With r2SCAN+rVV10 on rev-vdW-DF2 geometries, we obtain for an ordered monolayer of the alcohol C18H38O (R-OH → RO* + H*, R = octadecyl, H* on a surface anion) on clean rutile GeO2(110) slab (3.74 molecules per square nanometre, with 2 in the computational cell) (remark: not checked against measurements; sensitive to the slab's thickness; protons moved, so the layer isn't quite the equation's product) a ΔE_rxn per molecule (vs uncoated surface + gas, negative if favourable) of -3.12 eV. Calculations on an isolated 1.08 nm thick (100) slab of platinum dialuminide in No. 225 (thickness 7 atomic layers, two Al-terminated surfaces, T = 300 K, I ∥ [011]) with PBEsol on rescaled r2SCAN geometries (remark: not checked against measurements) yield a width-normalized ballistic conductance of 9.87 G₀/nm, a ballistic Landauer conductance per cross-sectional area G/A of 0.707 ×10¹⁵ S/m², a ratio of ballistic conductance per cross-sectional area to that of the bulk of 0.795 and a (σ/τ)/(σ/τ)_bulk at equal constant τ of 0.656. With r2SCAN ΔSCF, we obtain for an O atom (neighbours Zn at 1.99 Å (which has 4 O), Zn at 2.07 Å (3 O), In at 2.11 Å (5 O), In at 2.22 Å (6 O); 3.22 Å from the defect) at an O vacancy (charge 0; the missing O was bonded to 4 Zn; nearest metals Zn at 1.6 Å, Zn at 1.7 Å, Zn at 1.8 Å, Zn at 1.8 Å and Ga at 3.5 Å) in amorphous 1:1:4 indium-gallium-zinc oxide (remark: not checked against measurements; a learned potential made the glass) an EB(O 1s) − ⟨EB(O 1s, defect-free film)⟩ of 0.05 eV. Calculations on the reaction PF2* → PF* + F* on Al-terminated NiAl(100) with rev-vdW-DF2 (remark: this method missed its lab check; an adsorbate has partly split; further bonds break past the saddle) yield a reaction barrier measured from the adsorbed reactant of 0.03 eV. With RPBE on r2SCAN geometries, we obtain for Y on Nb's site in Nb4N3 in I4/mmm (the lowest of the inequivalent sites, rich limits set by the pure elements or spontaneous vacancies, ignoring other compounds) (remark: not checked against measurements) a defect formation energy of dissolved Y, Nb-rich chemical potentials, bulk Y reference of -0.45 eV and a defect formation energy of dissolved Y, N-rich chemical potentials, bulk Y reference of -1.82 eV. Calculations on an ordered monolayer of the phosphonic acid C6H7O3P (R-PO(OH)2 → RPO3* + H2, R = phenyl) on unmodified rhodium (111) (4.02 molecules per square nanometre, with 2 in the computational cell) with r2SCAN+rVV10 on rev-vdW-DF2 geometries (remark: not checked against measurements) yield a ΔE_rxn per molecule (vs uncoated surface + gas, negative if favourable) of -1.44 eV and a bare-substrate work function of 5.25 eV. Calculations on gaseous GeH3Cl (name: chlorogermane) with binary-encounter-Bethe (BEB) theory on G0W0 levels//ωB97X-D3(BJ) (remark: this method missed its lab check) yield a peak total electron-impact ionisation cross-section of 8.19 Å². With PBEsol on HSE06 geometries, we obtain for the Al–vacancy complex (AlZr–VO) in ordered Hf0.5Zr0.5O2 in No. 7 (polar orthorhombic phase, Hf and Zr in alternate (001) planes, charge 0, spin 1/2, on the O site with 2 Hf and 2 Zr at a mean 2.19 Å, about C1 symmetry, nucleus: Hf with 6 O at 2.03 to 2.25 Å, 3.44 Å from the atom with the most spin) (remark: hardly checked against measurements for such a metal; the isotropic part lacks core polarization) a ¹⁷⁷Hf Fermi contact hyperfine interaction of 18.9 MHz and a ¹⁷⁷Hf anisotropic hyperfine parameter b (A∥ = a + 2b) of 6.37 MHz.